Simulation summary

| Formula | Space group | System | Functional | Remark | Result |
|---|---|---|---|---|---|
| Mo | Im3̄m | under uniaxial tension along [221], all other stress components relaxed | RPBE | the same calculation in r2SCAN missed its lab check; in r2SCAN an instability sets in before the peak | ideal tensile strength (first peak of the true stress) 30.6 GPa |
| 3C-SiC | - | Y on the Si site (Y_Si), charge -1, defect conc. 1E20 cm-3, w/o free-carrier scattering | r2SCAN + T-matrix and Boltzmann transport | this method missed its lab check on dopants that give free carriers; the defect's scattering is probably a little low | mean phonon-defect scattering rate from the force-constant change alone (2 THz) 0.41 ns⁻¹; mean phonon-defect scattering rate from the force-constant change alone (3 THz) 2.5 ns⁻¹; mean phonon-defect scattering rate from the force-constant change alone (4 THz) 12 ns⁻¹; mean phonon-defect scattering rate from the force-constant change alone (6 THz) 260 ns⁻¹; mean phonon-defect scattering rate from the force-constant change alone (8 THz) 150 ns⁻¹; mean phonon-defect scattering rate from the force-constant change alone (12 THz) 43 ns⁻¹ |
| polar orthorhombic (Pca21) ZrO2 with Ge on 6.25% of the cation sites | - | (001) film at +1% biaxial strain, one quasi-random Zr30Ge2O64 cell, uniform polarization reversal through the tetragonal structure | GGA-PBEsol | the same calculation in r2SCAN+rVV10 missed its lab check; the tetragonal structure is distorted; real films switch at far lower fields | intrinsic coercive field from the path's steepest slope (forward) 7.5 MV/cm; intrinsic coercive field from the path's steepest slope (backward) 7.5 MV/cm |
| tetragonal (P42/nmc) Hf0.5Zr0.5O2 with C on 6.25% of the cation sites | - | stress-free, one quasi-random Hf15Zr15C2O64 cell | r2SCAN+rVV10 | the tetragonal cell is distorted, and is tetragonal only on average | density 7.896 g/cm³; effective polar phonon frequency 269 cm-1 |
| Si(100)-(2×1), with one F on each dimer atom | - | etch step F2(g) → F (on a further Si and a further Si) + F (on the site's own Si), with the surface's Si-Si parted (the first reaction of F2 near the Si-Si back bond of (*Si)2SiF2; once the site has reacted with 1 F2), 1.18 nm² cell | transition-state theory on RPBE//r2SCAN+rVV10 | r2SCAN+rVV10 missed its lab check on barriers; another bond may react more easily; the saddle may be that of another motion | log10 of the rate of crossing the barrier in s⁻¹ (from the gas at 1 Torr, per free site, 25 °C) -2.7; log10 of the rate of crossing the barrier in s⁻¹ (from the gas at 1 Torr, per free site, 250 °C) -0.2; log10 of the rate of crossing the barrier in s⁻¹ (from the gas at 1 Torr, per free site, 600 °C) 1.3 |
| D022 Al3Ti(112) with one adsorbed N atom per cell | - | simulation cell covering 110 Å² of surface | r²SCAN | not checked against measurements | fraction of reflected electrons that keep their in-plane wavevector 0.58; fraction of electrons reflected into another band 0.31 |
| hexagonal La₂O₃ | - | O monovacancy (V_O), charge +1, spin 1/2, on the O site with 6 La at a mean 2.73 Å, about D3d symmetry, nucleus: La with 7 O at 2.35 to 2.75 Å, 3.82 Å from the atom with the most spin, mean of 6 alike | HSE | the isotropic part lacks core polarization | isotropic ¹³⁹La hyperfine coupling a 10.0 MHz; axial ¹³⁹La hyperfine coupling b (A∥ = a + 2b) 0.17 MHz |
| monoclinic HfO₂ | P2₁/c | Ru interstitial defect (Ruᵢ), μ_tot(q = +4) = 2 μB, μ_tot(q = +3) = 1 μB | HISS | an unsure charge correction; such values missed their lab check | relaxation energy (charge +4, from the geometry of charge +3) 0.99 eV; Huang Rhys factor (charge +4, from the geometry of charge +3) 23; effective phonon energy (charge +4, along the +4/+3 configuration coordinate) 36 meV; relaxation energy (charge +3, from the geometry of charge +4) 1.04 eV; Huang Rhys factor (charge +3, from the geometry of charge +4) 25; effective phonon energy (charge +3, along the +4/+3 configuration coordinate) 36 meV |
| gas-phase reaction HfI4 + Si(OH)(CH3)(OSiH3)2 → Hf(OSi(CH3)(OSiH3)2)I3 + HI | - | second reactant: a molecular model of a silanol beside a methyl; surface modeled: a low-k organosilicate | ωB97X-D3(BJ) | - | Hf-O distance (new bond in the first product) 1.89 Å; Hf-O Mayer bond order (new bond in the first product) 1.15; Hirshfeld charge on the Hf in the first product 0.53 e; H-I distance (new bond in the second product) 1.61 Å; H-I Mayer bond order (new bond in the second product) 0.99 |
| polar Pca2₁ orthorhombic Hf₀.₅Zr₀.₅O₂ | - | (111) film, in-plane biaxial strain -3%, a single quasi-random Hf₁₆Zr₁₆O₆₄ configuration, best (lowest) unconstrained path found for reversing P in 32 f.u. | r²SCAN | not checked against measurements; the path passes a structure below both polar states | switching barrier 22.0 meV per formula unit |
| TaC (tantalum carbide) | Fm3̄m | diffusion of interstitial Mn | r²SCAN | not checked against measurements | migration barrier (in all three dimensions) 1.88 eV; solution energy at the highest saddle (against bulk Mn) 8.01 eV |
| an O vacancy near the interface of amorphous HfO2 on amorphous Al2O3 | - | 5.2 Å into the amorphous HfO2 from interface 2, at a site bonded to 4 Hf | TASK | one site in one model; a lower structure may be missing; the same calculation in HSE06 missed its lab check | effective correlation energy U (charge +1) -0.14 eV |
| amorphous In-Ga-Zn-O (In:Ga:Zn = 5:1:3) | - | O atom (of a hydroxyl; neighbours In at 2.20 Å (which has 6 O), In at 2.29 Å (5 O); H at 0.982 Å; 0.98 Å from the defect) at interstitial H (charge -1; as a hydroxyl; nearest metals In at 2.5 Å, In at 2.6 Å, In at 2.6 Å, In at 2.7 Å and Zn at 3.4 Å) | LAK on r2SCAN geometries | such values missed their lab check; a learned potential made the glass; it may ionize in a larger cell; metals trap two of the electrons, and in HSE06 such forms are almost never as stable as charge +1; includes a lasting rearrangement of the glass; the sign means little, as η is near 1 | quadrupole coupling C_Q of ¹⁷O 5.82 MHz; field-gradient asymmetry η 0.97 |
| clean (111) facet of Cu | - | reaction H2 → H* + H*, cell footprint 0.88 nm², gas pressure set to 10 Pa | transition-state theory on r2SCAN+rVV10 | this method missed its lab check on barriers | Arrhenius activation energy of the reaction from the adsorbed state (250 °C) 0.28 eV; log10 of the prefactor of the reaction from the adsorbed state in s⁻¹ (250 °C) 9.6; log10 of the rate constant of the reaction from the adsorbed state in s⁻¹ (250 °C) 7.0; log10 of the reverse rate constant in s⁻¹ (250 °C) 4.0; log10 of the reaction probability per collision (250 °C) -4.9 |
| CH₃CH₂CH₂C(ads) → CH₃CH₂CHC(ads) + H(ads) on NiAl(110) with mixed Al/Ni termination | - | - | r2SCAN+rVV10//rev-vdW-DF2 | the same calculation in rev-vdW-DF2 missed its lab check | activation barrier from the adsorbed reactant 0.66 eV |
| wurtzite-type GaN with scandium substituted on 33.3% of the cation sites | - | (0001) film, εxx = εyy = +2%, single SQS cell (Ga₃₂Sc₁₆N₄₈) | GGA-PBEsol | not checked against measurements | longitudinal sound speed along c at open circuit 6.63 km/s |
| fourth transition state in the aqueous cleavage of the Si-N bond of SiF3-NHSiH3 (a cluster model of silicon nitride) by H2F3⁻ | - | 3 further explicit waters, etchant at 1 mol/L, associative path; at this point: H transfer | ωB97M-V/SMD//B3LYP-D4 | - | Si-N Wiberg bond order (bond to the leaving group) 0.42; intrinsic atomic orbital charge on the central Si 1.97 e; intrinsic atomic orbital charge on the leaving N -0.95 e |
| hydrogenated amorphous SiC with 42 atomic percent hydrogen (simulated as Si₄₀C₄₄H₆₀) | - | one HF molecule, in the limiting constriction of one cell, whose centre lies 1.13 Å from the nearest atom of the undistorted network, shortest contact 1.68 Å for H···H | PBE0-D3(BJ) on r2SCAN+rVV10 geometries | not checked against measurements; the glass is a bond-switching model | barrier to permeation (highest point of the easiest path through the glass, relative to the free gas) 0.74 eV; barrier to diffusion (highest point of the easiest path through the glass, relative to the lowest site) 1.16 eV |
| gaseous Nb(OEt)3 | - | name: triethoxoniobium | binary-encounter-Bethe (BEB) theory on Hartree-Fock orbitals with an ωB97M-V threshold | not checked against measurements; Hartree-Fock's electronic state may differ from DFT's | total electron-impact ionization cross section at 50 eV 24.0 Å²; total electron-impact ionization cross section at 70 eV 25.7 Å²; total electron-impact ionization cross section at 100 eV 25.4 Å²; total electron-impact ionization cross section at 200 eV 20.6 Å²; total electron-impact ionization cross section at 500 eV 12.3 Å²; total electron-impact ionization cross section at 1000 eV 7.50 Å² |
| H at the Rh(111)/β-Si₃N₄(0001) coincidence interface | - | Γ = 1/1.56 atoms/nm², 25:3 interface supercell, twisted by 30°, Si₃N₄ lattice strained 2% and 2% | r²SCAN | not checked against measurements; an idealized interface, with no sites tried inside the Si3N4 | segregation energy from an interstitial site in bulk Rh (negative if bound) (most stable site) -0.74 eV |
| MnP-type RuP | - | - | rev-vdW-DF2 | not checked against measurements; has imaginary modes | harmonic enthalpy of formation at 298 K (from solid Ru and black phosphorus) -0.549 eV/atom |
| elementary step SiH₂* → SiH* + H* on the Ni-terminated (100) surface of δ-Ni₂Si (axes b < a < c) | - | - | harmonic transition-state theory on rev-vdW-DF2 | this method missed its lab check on barriers; the surface itself rearranges | log10 of the forward rate constant in s⁻¹ (200 °C) 10.3; log10 of the forward rate constant in s⁻¹ (300 °C) 10.8; log10 of the forward rate constant in s⁻¹ (400 °C) 11.2; log10 of the backward rate constant in s⁻¹ (300 °C, per site at unit coverages) 10.8 |
| H_i in a-In-Ga-Zn-O (In:Ga:Zn = 4:1:1) | - | Fermi level at the conduction band edge, relative to ½H₂ | HSE | a learned potential made the glass; not checked against measurements | standard deviation over samples of the formation energy at the most stable site (charge +1) 0.24 eV; standard deviation over samples of the formation energy at the most stable site (charge -1, counting only the hydride at -1) 0.18 eV |
| amorphous In-Ga-Zn oxide (In:Ga:Zn = 3:2:1) | - | Ga atom (with a share of the trapped electrons; neighbours O at 1.87, 1.91 and 1.93 Å; nearest metal In at 2.68 Å; 1.56 Å from the defect) at an O vacancy holding one H (charge -1; as H on metal; the missing O was bonded to 3 In and 1 Ga; nearest metals Ga at 1.6 Å, In at 1.7 Å, In at 2.3 Å, In at 2.5 Å and Ga at 3.7 Å) | HSE06 ΔSCF on r2SCAN geometries | not checked against measurements; a learned potential made the glass; it may ionize in a larger cell; metals trap two of the electrons, and in HSE06 such forms are almost never as stable as charge +1; without the cell's charged background, about 0.2 eV higher per unit of positive charge | core-level Ga 2p binding-energy shift (relative to its element's mean in the defect-free film) -0.95 eV |
| α-cristobalite SiO2(101) with 4.9 single silanols per nm² | - | N atom (in C4H13MoN2; bonded to 2 C and Mo; N-C 1.45 to 1.46 Å, N-Mo 1.89 Å) of the adsorbed product of the step O-Mo(NMe2)3* → O-MoH(NMe2)2* + MeN=CH2 (earlier: Mo(NMe2)4 binds at O-H and loses NMe2 as HNMe2), coverage 0.61 per nm² | r2SCAN ΔSCF on r2SCAN+rVV10 geometries | its lab check passed, but had no case like this; not fully relaxed in its magnetic state; the product may have lower forms | core-level N 1s binding energy (from the vacuum level of the adsorbate-free surface, calibrated to one measured line) 404.54 eV |
| SrPtAs (strontium platinum arsenide) | P6₃/mmc | relaxed using the r2SCAN functional | LAK | - | mean Fermi velocity 7.24 ×10⁵ m/s |
| InAl₇N₈ (indium aluminum nitride) | Cm | As interstitial defect (Asᵢ), ordered alloy phase, element-referenced arsenic chemical potential: -0.78 eV | r2SCAN with HSE06 band edges | a lower state may be missing; an unsure finite-size correction; not checked against measurements | formation energy with Fermi level at valence band top (charge +4) 1.83 eV; formation energy with Fermi level at valence band top (charge +3) 2.85 eV; formation energy with Fermi level at valence band top (charge +2) 5.06 eV |
| amorphous InGaZnO₄ with a low mass density of 5.53 g cm⁻³ | - | In atom (neighbours O at 2.06, 2.10 and 2.16 Å; nearest metal In at 3.28 Å; 2.38 Å from the defect) with the most spin in its sphere at an O vacancy (charge +1; the missing O was bonded to 3 In and 1 Ga; nearest metals Ga at 2.2 Å, In at 2.3 Å, In at 2.4 Å, In at 2.8 Å and In at 3.0 Å) | r²SCAN | a learned potential made the glass; this form is never the stable one in HSE06 | net s spin on the atom (in its PAW sphere) 0.165 electrons; net p spin on the atom (in its PAW sphere) 0.103 electrons; net d spin on the atom (in its PAW sphere) -0.006 electrons |
| unsupported (100) nanosheet of 4 cation layers taken from cubic rock-salt MgO (Fm-3m) | - | pristine surface | r2SCAN+rVV10 | not checked against measurements | mean bond length of O bound to 5 cations (at the surface) 2.10 Å; mean Bader charge of O bound to 5 cations (at the surface) -1.68 e |
| wurtzite-type ZnO with magnesium substituted on 41.7% of the cation sites | - | relaxed lattice parameters and positions (zero stress), one Zn₂₈Mg₂₀O₄₈ SQS, no configurational averaging | r²SCAN | the same calculation in HSE06 missed its lab check | calculated band gap (counting any defect levels) 2.25 eV |
| isolated neutral Li–S atom pair | - | lowest electronic state found, relative to the separated-atom limit | scalar-relativistic CCSD(T) | not checked against measurements | interaction energy (0.3 Å apart) 569.7 eV; interaction energy (0.35 Å apart) 409.4 eV; interaction energy (0.4 Å apart) 297.1 eV; interaction energy (0.45 Å apart) 217.7 eV; interaction energy (0.5 Å apart) 161.4 eV; interaction energy (0.6 Å apart) 92.20 eV |
| orthorhombic antipolar HfO₂ (space group No. 61, Pbca) containing germanium on 18.8% of its cation sites | - | relaxed lattice parameters and positions (zero stress), one Hf₂₆Ge₆O₆₄ SQS, no configurational averaging | r²SCAN | not checked against measurements; the monoclinic phase is strongly distorted | energy relative to the monoclinic phase 129.0 meV per formula unit |